DFT results

When BaCu2Ga [R-3m] is calculated with r2SCAN, the D_calc is 6.17 g/cm^3, the E_hull (compound itself excluded from the hull) is 5 meV atom⁻¹, the atomisation energy per atom is 3.42 eV atom⁻¹ and the total DOS at the Fermi energy is 0.45 per eV per atom.